perovskite BaZrO₃ with 1 Y_Zr and 1 Ta_Zr substitutions in 8 formula units, lowest arrangement found, stress-free, space group P4/m by r²SCAN+rVV10 (remark: not checked against measurements) -> mean bond length of Y 2.210 Å, shortest bond of Y 2.190 Å, effective coordination number of Y 6, largest displacement of Y from its ideal site 0.00 Å, largest displacement of O from its ideal site 0.30 Å
P21/c polymorph of HfO₂ with an overall cation-site Y occupancy of 6.25%, a compensating O-site vacancy fraction of 1.56% and the dopants ordered to fill contiguous cation planes one at a time, perpendicular to the polar polymorph's c axis, stress-free, Hf30Y2O63 cell by r²SCAN+rVV10 -> mean bond length of Y 2.207 Å